Task: estimate the HISS result for near-interface V_O, amorphous HfO$_2$ on 1L WS$_2$ (1.1 Å from interface 1 on the amorphous HfO$_2$ side) (remark: one site in one model; shallow levels aren't counted; the defect moves or rebonds away from this site; a lower structure may be missing).
Answer: thermodynamically stable charge state over the entire 1L-WS$_2$ band gap 2 e

Q: What does PBEsol give for amorphous Ru72Al18C10 (melt-quenched) (remark: some light atoms bonded to each other; a learned potential made the glass)?
A: The density (ρ) is 10.0 g/cm3.

Task: estimate the r2SCAN result for an extra W atom in amorphous Zr2Al2O7 (charge 0, mean over cells' lowest sites) (remark: a learned potential made the glass; an electronic state is unsure).
Answer: atoms-in-molecules (AIM) charge on W 1.31 e and total spin moment of the cell 0.0 Bohr magnetons

Q: What does r2SCAN+rVV10 give for a capacitor stack at 0 V (film: wurtzite ZnO (0001), both electrodes: N-terminated WN (0001)) (8 cation planes thick, NiAs-type WN strained to fit the film, abrupt single-domain model, at the interface that the polarization points away from) (remark: not checked against measurements; an electrode reconstructed)?
A: The density of atomic contacts across the interface between film-side Zn and electrode-side W is 3.7 per nm², the shortest Zn(film)–W(electrode) distance is 2.65 Å and the average Zn–W contact length (Zn in the film, W in the electrode) is 2.65 Å.

Q: What does rev-vdW-DF2 give for Rh-doped stepped Ru(10$\bar{1}$5) (one dopant atom on the Ru site 2.3 Å below the surface) (remark: this method missed its lab check on pure metals)?
A: The substitution energy of Rh for Ru relative to bulk Rh and bulk Ru is 0.11 eV and the E$_{segr}$ from a like site at 3.9 Å depth to this site (negative if exothermic) is 0.13 eV.

Q: What does PBEsol on HSE06 geometries give for a boron–titanium defect pair (B$_{Mg}$–Ti$_{Mg}$) in rock-salt magnesium oxide (Q = +1, S = 1, ~C1)?
A: The N↑ − N↓ summed over all B atoms is 0.03 electrons, the N↑ − N↓ summed over all Mg atoms is 0.14 electrons, the N↑ − N↓ summed over all O atoms is 0.30 electrons and the N↑ − N↓ summed over all Ti atoms is 1.52 electrons.

Q: What does r2SCAN give for Ti$_5$Si$_3$ (pentatitanium trisilicide) (P6$_3$/mcm) (Mn$_5$Si$_3$-type crystal, [2$\bar{1}$$\bar{1}$0] shear loading on (01$\bar{1}$0), cell otherwise free to relax) (remark: run without spin, though a magnetic state lies lower at the highest stress)?
A: The stored elastic energy under 21% shear deformation is 195.3 meV per atom, the stored elastic energy under 24.5% shear deformation is 262.5 meV per atom, the stored elastic energy under 28% shear deformation is 337.0 meV per atom and the stored elastic energy under 29.8% shear deformation is 375.2 meV per atom.

Q: What does RPBE//rev-vdW-DF2 give for Ir(CH$_2$CHCH$_2$)$_3$ adsorbed on Ir(211) with a precoverage of 7.7 NH nm⁻² (supercell area of 1.82 nm²) (remark: a rough estimate, and no saddle)?
A: The penetration barrier through the adlayer, relative to the gas-phase molecule is 2.45 eV.

Task: estimate the r2SCAN result for an O atom (bonded to 1 In, 1 Ga and 1 Zn; 3.65 Å from the defect) at an O vacancy (charge +2; the missing O was bonded to 1 Ga and 3 Zn; nearest metals Zn at 2.1 Å, Zn at 2.3 Å, Ga at 2.9 Å, Zn at 2.9 Å and Zn at 3.4 Å) in In-Ga-Zn oxide (amorphous, 1:1:2 metal atomic ratio) (remark: such values missed their lab check; a learned potential made the glass).
Answer: nuclear quadrupole coupling constant C_Q of ¹⁷O -4.79 MHz and EFG asymmetry parameter η 0.73

Task: estimate the ωB97M-V/C-PCM//B3LYP-D4 result for the aqueous reaction S(O)2(OH)(OOH) + SiH2(OH)(PH2) → H2SO4 + SiH2(OH)(OPH2) (undissociated molecules at 1 mol/L in pure water, no explicit solvent) (remark: checked against only a few measurements).
Answer: Gibbs free energy of reaction at 25 °C -423.6 kJ/mol

Q: What does r2SCAN give for a scandium–vacancy defect pair (Sc$_{Si}$–V$_{Si}$) in 4H-silicon carbide (h and k Si sites, moment 2 μB for q = -1 and 3 μB for q = -2, metastable structure for q = -1) (remark: the same atoms are lower as another defect; may be a broken-symmetry spin state; the spin is unsure; the pair isn't bound at some charges; this method missed its lab check)?
A: The (-1/-2) defect level above the top of the valence band is 1.28 eV and the (-1/-2) defect level below the bottom of the conduction band is 1.32 eV.

Task: estimate the PBE0-D3(BJ)/SMD//B3LYP-D4 result for Si-N bond breaking by H2O (aqueous, Si3N4 cluster model Si(OH)$_3$-NHSiH$_3$) (extra explicit H2O: 6, medium: pure water, mechanism: associative) (remark: this method missed its lab check; the change with temperature is unreliable; ωB97M-V's Si-N barriers are far below those from measured etch rates).
Answer: lg(k/s⁻¹) per bond from Eyring theory in pure H2O at 80 °C 1.2 and lg(k/s⁻¹) per bond from Eyring theory in pure H2O at 160 °C 1.5